monoclinic hafnium oxide, Sn_Hf–H_i complex, charge +1, C1 symmetry, atom: the defect's H, with 1 O and 1 Hf as neighbours; r²SCAN; O–H–Hf bond angle: 67 °; H...O separation to the closest acceptor toward which the O-H bond is directed: 1.98 angstrom; O···O separation in the O–H···O contact with the nearest acceptor that the bond faces: 2.63 angstrom; O-H···O angle to the nearest acceptor that the O-H bond points toward: 122 °